DFT results

Q: What does r2SCAN+rVV10 give for the etch step (*O)2SiF2 + H2O(g) → (*O)SiF2(OH) + *OH (H2O breaking the Si-O back bond) on a-SiO2 with F at an areal density of 4.1 × 10¹⁴ cm⁻² (at the Si atom initially bonded to two F (1.56, 1.58 Å) and two O (1.60, 1.61 Å), 1.61 Å bond cleaved, 1.45 nm² surface cell) (remark: not checked against measurements; one patch of a glass that a learned potential made; one site of one small amorphous model; the surface is metastable, as it has a lower form)?
A: The E_ads of the reactant (negative if bound) is -0.37 eV, the product energy relative to the separated reactants is -0.09 eV and the reaction energy ΔE at the best site identified (product minus isolated reactants) is -0.30 eV.

Q: What does rev-vdW-DF2 + harmonic transition-state theory give for outward diffusion of N at the Ru(0001) surface (the most weakly bound atom of an adsorbed layer of 10.5 N atoms/nm² (6 per cell), with the others left on the surface, from its most stable site up to 2.15 Å deep to that on the surface) (remark: not checked against measurements)?
A: The log₁₀(k/s⁻¹) at 200 °C is -1.5, the log₁₀(k/s⁻¹) at 300 °C is 1.1 and the log₁₀(k/s⁻¹) at 400 °C is 2.9.

Q: What does r2SCAN meta-GGA give for Sn-substituted In2O3 (Ia-3, 3.12% of In atoms replaced, dopant density 9.5×10²⁰ cm⁻³) (neutral dopant in a periodic supercell, site coordinated by 6 O, undoped r2SCAN lattice parameters, site symmetry -3, without SOC) (remark: the same calculation in HSE06 missed its lab check; another form is close in energy, and other methods may prefer it)?
A: The calculated E_g(charged) − E_g(neutral) for the undoped host with as many extra electrons in jellium is -0.020 eV, the shift of the absorption edge to higher energy in the dopant-free host with the same number of extra electrons in jellium is 1.206 eV, the m*_e,opt of the undoped host at matched carrier density with jellium compensation is 0.388 m_0 and the Drude plasma frequency of the pristine host with the same electron concentration and a uniform compensating background is 1.84 eV.

Task: estimate the rev-vdW-DF2 result for an ordered monolayer of the sulfonic acid C12H26O3S (R-SO3H → RSO3* + ½ H2, R = dodecyl) on bare (110)-oriented tungsten surface (1-molecule cell, 4.72 molecules/nm²).
Answer: number of gauche defects in the chains 0 per cell, average number of molecule–surface bonds 3 per molecule and average O–W bond length (molecule–surface) 2.24 angstrom

Task: estimate the PBEsol on HSE06 geometries result for a vacancy–oxygen defect pair (V_C–O_C) in 4H-carborundum (4H polytype, charge +1, spin 1/2, on the hexagonal site of C and the quasi-cubic site of C, about Cs symmetry, nucleus: Si with 4 C at 1.88 to 1.90 Å, 3.06 Å from the atom with the most spin, mean of 2 alike).
Answer: integrated spin magnetization in the atom's Voronoi volume 0.016 electrons

Q: What does vdW-DF2 give for Ru(EtCp)2 adsorbed on bare Mo(110) (intact molecule, surface coverage 0.89 nm^-2) (remark: the same calculation in r2SCAN+rVV10 missed its lab check; partly dissociated, with a bond stretched by over 18%)?
A: The adsorption energy (negative if bound) is -0.50 eV.

Task: estimate the HSE06 (relaxed in HSE06) result for N on O's site in amorphous Ga-Zn oxide (Ga:Zn = 5:1) (at an O site originally bonded to Ga at 1.83 Å, Ga at 1.84 Å, Ga at 1.92 Å) (remark: a learned potential made the glass; not checked against measurements, and a related check on crystals missed; one site in one model).
Answer: defect correlation energy U_eff -0.04 eV

Task: estimate the optB88-vdW//rev-vdW-DF2 result for the reaction Al(CH3)3Cl* → Al(CH3)2Cl* + CH3* on Al-terminated θ-CuAl2(001) (remark: this method puts whole depositions too far uphill).
Answer: surface reaction energy ΔE, each adsorbate in its own cell -0.53 eV

Task: estimate the rev-vdW-DF2 result for the reaction Si3H8* → SiH3SiH2* + SiH3* on Si-terminated tetragonal MoSi2(112) precovered with 16.9 Si per nm² (in-plane cell area 1.24 nm²) (remark: not checked against measurements; the surface itself rearranges; the layer rearranges into a lower form than its reference; the layer has a lower arrangement that the search missed).
Answer: surface reaction energy ΔE, each adsorbate in its own cell -1.39 eV

Q: What does DFT (PBEsol) give for the interface between fcc Cu(111) and WSi2(110) (space group C11b) (bottom → top, 3:1 surface cells, ε_max = 1.9%, close-packed rows ∥) (remark: the same calculation in r2SCAN missed its lab check; an idealized interface)?
A: The work of adhesion between bottom Cu and top WSi2 is 3.28 J/m2.

Task: estimate the r2SCAN meta-GGA result for an O atom (bonded to 3 Ga; 3.44 Å from the defect) at interstitial H (charge -1; as a hydroxyl; nearest metals Ga at 2.6 Å, Ga at 2.6 Å, Ga at 2.7 Å, Ga at 2.8 Å and Ga at 2.8 Å) in amorphous In-Ga-O with In:Ga = 1:5 (remark: not checked against measurements; a learned potential made the glass; metals trap two of the electrons, and in HSE06 such forms are almost never as stable as charge +1; includes a lasting rearrangement of the glass; without the cell's charged background, about 0.2 eV higher per unit of positive charge; with the core hole its sign may differ).
Answer: ΔE_B(O 1s, initial state) with respect to the pristine-film O average 0.29 eV and O 1s binding energy shift in the initial-state approximation, relative to the same atom without the defect -0.36 eV

Task: estimate the r2SCAN-D4/SMD//B3LYP-D4 with no outer waters result for the aqueous conversion of [Mg(NH3)(H2O)5]²⁺ (octahedral, singlet) to [Mg(NH3)(H2O)4]²⁺ (trigonal bipyramidal, singlet) (mass-balanced with liquid-phase water) (remark: not checked against measurements).
Answer: standard Gibbs energy change at 25 °C 18.3 kJ mol⁻¹